Compound	Symmetry	Case	Theory	Surface formation energy [J/m²]	measured
DyMg₂Cu₉(101̄2) slab	No. 194	-	DFT (r2SCAN)	1.5	-
calcite CaCO3	R-3c	(10-14) surface	r²SCAN+rVV10	0.6	surface energy = 0.23 J/m² (calcite, single crystal, (10-14) face, cleavage)
Zn₂AuGaO₄(101) slab	No. 121	-	DFT (r2SCAN)	0.7	-
NbAuAl₂(101) slab	No. 123	-	DFT (r2SCAN)	1.9	-
Li₂SnSe₃(111) slab	No. 9	-	r²SCAN+rVV10	0.5	-
MgRuGe(001) slab	No. 129	-	r²SCAN+rVV10	1.0	-
V2GaN	P63/mmc	(10-10) surface	DFT (r2SCAN)	1.6	-
Ta₅Si₃N(112̄1) slab	No. 193	-	DFT (r2SCAN)	2.3	-
TiVC₂(101̄4) slab	No. 166	-	DFT (r2SCAN)	1.5	-
Hf₁₅NbO₃₂(100) slab	No. 1	-	DFT (r2SCAN)	1.4	-
Co3Ni13	Amm2	(010) surface	DFT (r2SCAN)	2.1	-
1T-platinum ditelluride(0001) slab	-	-	r²SCAN+D4	0.2	-
chalcopyrite magnesium germanium diarsenide(103) slab	-	-	r²SCAN+rVV10	0.9	-
Ta2V3Si	P63/mmc	(11-23) surface	DFT (r2SCAN)	2.9	-
Zr2InC MAX phase	P63/mmc	(0001) surface	r²SCAN+rVV10	1.9	-
Ti₅CN₄(101̄7) slab	No. 166	-	r²SCAN+rVV10	2.3	-
Sr₂InTaO₆(001) slab	No. 14	-	DFT (r2SCAN)	1.3	-
Nb3W	Fm-3m	(111) surface	r²SCAN+rVV10	3.1	-
UPt(112) slab	No. 63	-	DFT (r2SCAN)	1.3	-
Ni₈GaAs₂(011) slab	No. 71	non-spin-polarized	r²SCAN+rVV10	2.0	-
Ti₆ON₂(112) slab	No. 58	-	DFT (r2SCAN)	2.5	-
C14 TaV₂(112̄0) slab	-	-	r²SCAN+rVV10	3.3	-
Ce3GeTe2	C2/m	(111) surface	DFT (r2SCAN)	0.8	-
iron orthotantalate (FeTaO₄)	No. 109	(100) facet	DFT (r2SCAN)	0.8	-
Nb₂Be₃Al(101̄2) slab	No. 194	-	DFT (r2SCAN)	2.6	-
ScIrGe(201) slab	No. 62	-	DFT (r2SCAN)	1.8	-
Cr₃Si₄(001) slab	No. 139	non-spin-polarized	DFT-PBEsol	2.6	-
Co14Cu	P42/mnm	(101) surface	DFT (r2SCAN)	2.3	-
strontium digermanide (SrGe₂)	No. 164	(022̄1) facet	DFT (r2SCAN)	0.7	-
HfAu₃(001) slab	No. 59	-	r²SCAN+rVV10	1.7	-
Cs4BaI6	R-3c	(10-11) surface	DFT (r2SCAN)	0.1	-
Mn2Ni	I4/mmm	(101) surface	DFT (r2SCAN)	2.0	-